{"formula": "Ca4Ag2BiSbS8", "sg": "C2/m", "xc": "PBE0", "remark": "doubtful: it includes the strain energy of another functional's geometry", "mixing enthalpy with respect to P2/m Ca2AgBiS4 and P2/m Ca2AgSbS4 [meV per atom]": 0.716}